ωB97M-V//r2SCAN+rVV10 predicts that AlCl3 adsorbed on bare hexagonal La2O3(0001) (coverage 0.83 per nm², intact) (remark: not checked against measurements) has an adsorption energy relative to ½ Al₂Cl₆ of -2.95 eV.

HSE06 hybrid DFT gives N in place of O in a stack of (010) monoclinic ZrO₂ between (001) TiN electrodes (3.4 Å from the electrode's outer plane at interface 1, in the monoclinic ZrO2, at a site bonded to 1 Ti + 2 Zr, 9.2×10¹³ per cm²) (remark: one site in one model; the defect moves or rebonds away from this site) a defect-to-electrode electron transfer (Bader charge analysis) of -0.34 and a Bader charge on N of -1.71 e.

ωB97M-V//ωB97X-D3(BJ) gives cleavage of free VCl₃I⁺ into VCl₃ and I with the charge retained on the I fragment (remark: not checked against measurements; unsure, as CCSD(T) disagrees; includes a large, rough spin-orbit shift) a dissociation energy D_0 of 2.44 eV.

r2SCAN meta-GGA predicts that S substituting for Si at the coincidence interface of Pnma NiSi(010) with Ta-terminated WC-type TaN(0001) (substituting on the most compressed Si site, one solute atom per 1.42 nm², matched at 5:19 surface cells, rotated by 7.4°, TaN strained by 3.5% and -3%) (remark: not checked against measurements; an idealized interface, with no sites tried inside the TaN) has an E_seg relative to a substitutional site in bulk NiSi (negative if bound) of -0.15 eV.

ωB97X-D3(BJ) predicts that gaseous TiF4(OMe2)⁻ (doublet, anion of: (dimethyl ether)tetrafluorotitanium) has a Hirshfeld atomic charge of Ti of 0.40 e, a lowest net atomic charge on F from Hirshfeld population analysis of -0.38 e, a Hirshfeld charge of the most positive fluorine atom of -0.35 e, a Hirshfeld charge on the dimethyl ether ligand of 0.03 e, a Hirshfeld atomic spin population of titanium of 0.90 and a minimum Hirshfeld atomic spin population ρ_s(F) of 0.01.

ωB97M-V//PBE0-D3(BJ) gives the gas-phase reaction [AlHMe2]2 → 2 AlHMe2 (remark: not checked against measurements) an enthalpy change of dissociation at 298 K of 139.5 kJ/mol, a Gibbs free energy of reaction at 298 K and 1 bar of 83 kJ/mol, a Gibbs free energy of reaction at 500 K and 1 bar of 45 kJ/mol and a Gibbs free energy of reaction at 700 K and 1 bar of 7 kJ/mol.

ωB97X-D3(BJ) gives gaseous MoF6⁺ (doublet, cation of: molybdenum hexafluoride) a Hirshfeld atomic charge of Mo of 1.29 e, a lowest net atomic charge on F from Hirshfeld population analysis of -0.10 e, a Hirshfeld charge of the most positive fluorine atom of 0.15 e, a Hirshfeld atomic spin population of molybdenum of 0.01, a minimum Hirshfeld atomic spin population ρ_s(F) of 0.00 and a highest F Hirshfeld spin population of 0.99.

r2SCAN meta-GGA gives an O atom (bonded to 1 In, 1 Ga and 1 Zn; 2.27 Å from the defect) at an O vacancy holding one H (charge -1; as H on metal; the missing O was bonded to 1 In, 1 Ga and 2 Zn; nearest metals Zn at 1.7 Å, Ga at 2.0 Å, Zn at 2.3 Å, In at 2.5 Å and Zn at 3.2 Å) in low-density non-crystalline InGaZnO₄ (mass density 4.75 g/cm³) (remark: such values missed their lab check; a learned potential made the glass; it may ionize in a larger cell; metals trap two of the electrons, and in HSE06 such forms are almost never as stable as charge +1) a C_Q(¹⁷O) of 4.98 MHz and an asymmetry parameter of the nuclear quadrupole interaction of 0.65.

scalar-relativistic MP2 gives a neutral Cd atom interacting with a neutral Te atom in vacuum (lowest electronic state found, relative to the separate atoms) (remark: not checked against measurements; less sure, as one determinant describes the pair poorly) an E_int at R = 0.8 Å of 707.5 eV and an E_int at R = 0.9 Å of 452.3 eV.

LAK + Landauer transport predicts that interstitial O at the Σ11 (113)[1-10] symmetric tilt grain boundary in L12 Al3Sc (0.9 solute atoms per nm²) (remark: the same calculation in r2SCAN missed its lab check on pure metals' clean boundaries; may not be converged) has an additional specific resistance due to the solute of -0.010 fΩ m², a RA of 1.77 fΩ m², a R̄ of 50.2 % and a G/A (Landauer) of 0.2842 ×10¹⁵ S/m².

transition-state theory on optB88-vdW//r2SCAN+rVV10 predicts that the reaction O-[C3H9Si]* + MoO2Cl2 → O-MoOCl2(O[C3H9Si])* at a full inhibitor layer of (diethylamino)trimethylsilane (bound by SiMe3(NEt2) + H* → SiC3H9* + C4H11N; 2.8 per nm²) on a-SiO₂ (4.1 OH/nm²) (1.45 nm² cell, gas at 10 Pa) (remark: not checked against measurements; one patch of a glass that a learned potential made; the product can fall back, so it assumes a further step that takes 1 s; the slab has a lower form; with estimated vibrations) has a log10 of the site-normalised net rate (s⁻¹) at 250 °C, parallel reactions not considered of -12.3, a log10 of the site-normalised net rate (s⁻¹) at 400 °C, parallel reactions not considered of -12.8 and a log10 of the site-normalised net rate (s⁻¹) at 550 °C, parallel reactions not considered of -13.1.

DFT (PBEsol) predicts that a 2-atom Ir cluster on hydroxylated monoclinic HfO2(-111), with 2.3 terminal OH and 2.3 bridging OH per nm² (lowest form found, including any reaction with the surface) (remark: the same calculation in r2SCAN+rVV10 missed its lab check; it reacts with the surface, and a lower structure may well be missing) has a binding energy per atom relative to isolated adatoms (positive = bound) of 0.77 eV, an energy per metal atom referenced to the bulk phase of the metal of 3.42 eV and an E_b = (E_slab + n E_atom − E_cluster/slab)/n of 4.95 eV.

PBEsol on rescaled r2SCAN geometries predicts that a freestanding 0.92-nm-diameter nanowire oriented along the [100] direction of Cu in Fm-3m, #225 (21 atoms per repeat, 300 K, current along the wire) (remark: not checked against measurements) has a ballistic conductance G_b with E_F shifted by -0.2 eV of 8.85 G₀, a ballistic conductance G_b with E_F shifted by -0.1 eV of 9.69 G₀, a ballistic conductance G_b with E_F shifted by +0.1 eV of 10.1 G₀ and a ballistic conductance G_b with E_F shifted by +0.2 eV of 8.18 G₀.

DD-RSH-CAM predicts that the Sr(Si) defect in Si has a shortest Sr–Si bond length, q = +1 of 2.81 Å, a Δr(Sr) from the lattice site, q = +1 of 1.18 Å, a shortest Sr–Si bond length, q = 0 of 2.82 Å, a Δr(Sr) from the lattice site, q = 0 of 1.20 Å, a shortest Sr–Si bond length, q = -1 of 2.95 Å and a Δr(Sr) from the lattice site, q = -1 of 1.21 Å.

DFT-LDA predicts that Lu-doped wurtzite GaN with Lu on 33.3% of cation sites ((0001) film at -3% biaxial strain, one quasi-random Ga32Lu16N48 cell) (remark: the same calculation in r2SCAN+rVV10 missed its lab check) has an ordinary component of the high-frequency dielectric tensor, E ⊥ c of 6.21 and a high-frequency dielectric constant parallel to the c axis of 6.37.

a mean-field microkinetic model on rev-vdW-DF2 (worse than guessing on published processes) predicts that Ru thermal ALD process CpRu(CO)2Et/O₂ on Ru(0001) (doses: 10 Pa for 2 s then 100 Pa for 10 s, with 5 s purges) (remark: this model missed its lab check; the model has no sink for the precursor's carbon, so any that stays limits growth; no sign that the precursor is stable; rests on which adsorbates are assumed to crowd each other; the precursor may go on decomposing, so the real window may end far lower; the film may be impure) has an atomic layer deposition window, upper temperature (scanned 50–400 °C) of 400 °C.

HSE06 hybrid DFT predicts that complex of one oxygen vacancy and 2 fluorine atoms near the a-Al₂O₃/a-InGaZnO₄ interface (2.0 Å into the amorphous Al2O3 from interface 1) (remark: one site in one model; a lower structure may be missing; not checked against measurements) has a dissociation energy into 2 separate interstitial F atoms 4.2 Å into amorphous Al₂O₃ (positive if bound), Fermi level at the valence band maximum of amorphous InGaZnO₄ of 2.13 eV, an energy gained by binding 2 separate interstitial F atoms from 4.2 Å into a-Al₂O₃ (positive if bound), E_F at the middle of the a-InGaZnO₄ band gap of 2.13 eV and an E_B (bound if positive) relative to 2 separate interstitial F atoms at 4.2 Å in a-Al₂O₃, for E_F = E_CBM(a-InGaZnO₄) of 2.13 eV.

r2SCAN with HSE06 band edges predicts that the Rh(Sn) defect in rutile O₂Sn (remark: less sure for a partly filled d or f shell; the host's gap may be too narrow) has an ε(1+/0) − E_v of 1.42 eV, an E_c − ε(1+/0) of 1.43 eV, an ε(0/1-) − E_v of 2.56 eV and an E_c − ε(0/1-) of 0.30 eV.

r2SCAN meta-GGA predicts that a Ga atom (bonded to 4 O; 3.95 Å from the defect) at an O vacancy holding one H (charge +1; as H on metal; the missing O was bonded to 2 Ga and 2 Zn; nearest metals Ga at 1.8 Å, Zn at 2.0 Å, Ga at 2.5 Å, Zn at 2.7 Å and Zn at 2.9 Å) in amorphous GaZnO_x (Ga/Zn = 1/1) (remark: such values missed their lab check; a learned potential made the glass) has a ⁷¹Ga NMR quadrupolar coupling parameter C_Q of 19.4 MHz and an asymmetry parameter of the nuclear quadrupole interaction of 0.52.

r2SCAN+rVV10 predicts that a Hf atom (in HfI3; bonded to 3 I, and to 3 Ir of the surface) of reacted HfI4 (split into HfI3 (on Ir) and I (on Ir)) on bare (111)-oriented iridium surface (coverage 0.98 per nm²) (remark: other products may be lower) has a shortest Hf–I bond length of 2.90 Å, a longest Hf-I bond distance of 2.92 Å, a min. Hf-Ir bond length (to surface) of 2.62 Å, a largest Hf(adsorbate)–Ir(surface) bond distance of 2.66 Å and a height relative to the topmost heavy atom of the surface before adsorption of 2.1 Å.

binary-encounter-Bethe (BEB) theory on Hartree-Fock orbitals with an ωB97M-V threshold predicts that gaseous ZrCl(OMe)3 (name: chlorotrimethoxozirconium) (remark: not checked against measurements; Hartree-Fock's electronic state may differ from DFT's) has a total EI cross section (100 eV) of 19.5 Å², a total EI cross section (200 eV) of 16.0 Å², a total EI cross section (500 eV) of 9.62 Å² and a total EI cross section (1000 eV) of 5.89 Å².

scalar-relativistic r2SCAN gives a neutral Tc atom interacting with a neutral Pd atom in vacuum (lowest electronic state found, spin-unrestricted) a ⟨S²⟩ at 0.7 Å of 3.84, a ⟨S²⟩ at 0.8 Å of 3.80, a ⟨S²⟩ at 0.9 Å of 3.80, a ⟨S²⟩ at 1 Å of 3.79, a ⟨S²⟩ at 1.1 Å of 0.75 and a ⟨S²⟩ at 1.2 Å of 0.75.

optB88-vdW//rev-vdW-DF2 gives CHCHCHCHCHC adsorbed on Co(0001) (remark: the same calculation in rev-vdW-DF2 missed its lab check) a formation energy ΔE_f with respect to gaseous CH₄ and H₂ of 5.97 eV.

ωB97M-V//r2SCAN+rVV10 gives the reaction O-H* + Mo(NtBu)2(NMe2)2 → O-Mo(NtBu)2(NMe2)* + HNMe2 (Mo(NtBu)2(NMe2)2 = bis(tert-butylimido)bis(dimethylamido)molybdenum) at a full inhibitor layer of aniline (bound by aniline + OH* → C6H6N* + H2O; 4.5 per nm²) on a-Al₂O₃ (7.2 OH/nm²) (1.11 nm² cell) (remark: not checked against measurements; a surface atom is drawn up, over an unknown barrier; from a constrained structure, not a true saddle; one patch of a glass that a learned potential made; the slab has a lower form) an energy of the transition state with respect to the separated reactants of 9.08 eV and an E_TS(inhibited) − E_TS(uninhibited), each at its best site of 10.33 eV.

rev-vdW-DF2 predicts that the reaction CH2N* → CH2* + N* on Si-terminated ZrSi2(021) (axes c < a < b) (remark: not checked against measurements) has a ΔE of reaction with adsorbates at infinite separation of -0.50 eV.

r2SCAN meta-GGA gives an O atom (bonded to 1 Al at 1.85 Å and 3 Hf at 2.04 to 2.76 Å; 1.8 Å into the amorphous HfO2 from the electrode's outer plane) in a stack of metal-insulator-metal stack (amorphous HfO₂, Ti₃AlC(001) electrodes) (remark: one small model of the interface; the stack's own moments are left out) a ground-state net Bader charge on the oxygen atom of -1.53 e and a change in the atom's electron count on creating its core hole, for bands within about 1 eV of the Fermi level of -0.02.

B2GP-PLYP-D3(BJ)//ωB97X-D3(BJ) predicts that the gas-phase dissociative electron attachment e⁻ + GeMe(OH)2 → GeMe(OH)⁻ + OH (remark: not checked against measurements) has a 0 K thermochemical threshold energy of 2.50 eV.

r2SCAN meta-GGA predicts that MoSi₂ in I4/mmm, #139 (C11b structure, under a constant hydrostatic pressure of 8 GPa, in tension along [100], other stresses relaxed, stress and strain counted from the hydrostatic state) (remark: past the first instability in r2SCAN) has a min. phonon freq. (15% tensile strain, small-supercell q-points, excl. Γ acoustic modes, imaginary if < 0) of -1.18 THz.

ωB97M-V with measured sublimation enthalpies and rev-vdW-DF2's formation energy of the solid gives the reaction CoH(PF3)4(g) + 2 SiH4(g) → CoSi2(s) + 4 PF3(g) + 9/2 H2(g) (remark: this method missed its lab check) a 298 K reaction enthalpy of -0.92 eV.

HSE06 hybrid DFT predicts that the Al(Si)–Hᵢ center in sinoite (N₂OSi₂) (charge -1, spin 1/2, about C1 symmetry, nucleus: O with 2 Si at 1.62 Å, 2.39 Å from the atom with the most spin) (remark: this charge is never the stable one) has an atomic p spin population ρ_p (PAW sphere) of 0.020 electrons.

PBE0-D3(BJ) predicts that gaseous AsPhCl2 has a dipole moment of the molecule, μ of 3.23 D, an energy of the highest occupied molecular orbital of -7.79 eV, a calculated HOMO/LUMO gap, ΔE_H-L of 6.01 eV, a ZPE correction to the electronic energy of 245.9 kJ/mol, a S° at T = 298 K of 408 J/(mol K) and a harmonic wavenumber of the strongest infrared band of 382 cm⁻¹.

r2SCAN on r2SCAN+rVV10 geometries gives the reaction Si-N + HF → Si-F + H-N of one molecule with one Si-N bond in H-containing amorphous SiBCN (8 at.% H, simulated as Si₂₈B₂₄N₅₄C₈H₁₀) (at one 1.74 Å bond picked as typical, with the attacked Si bonded to 4 N, and the leaving N to 1 B and 2 Si at angles of 116° and 121° to the bond) (remark: the same calculation in r2SCAN+rVV10 missed its lab check on reaction energies; the glass is a bond-switching model; other bonds change too; this glass's gap and easiest reactions may be those of defects; the attacked bond doesn't fully break) a reaction energy ΔE referenced to the isolated molecule and the bare glass, negative if favorable of 0.08 eV.